First-principles data

crystal, space group, case, method, result
LuNi₂Sn, Fm3̄m, at the lattice parameters of LuPd₂Sn, DFT (LDA), DOS within ~0.2 eV of E_F 0.703 states/eV per atom; average v_F 4.127 10⁵ m/s; highest spin moment of any atom 0.000 Bohr magnetons
RuAu, P6̄m2, -, DFT-r2SCAN, "C13 169.0 GPa; C33 309.0 GPa; C44 48.85 GPa; isotropically averaged Drude plasma energy 6.476 eV; in-plane Drude plasma frequency 6.326 eV; bare c-axis plasma frequency ω_p,c 6.766 eV"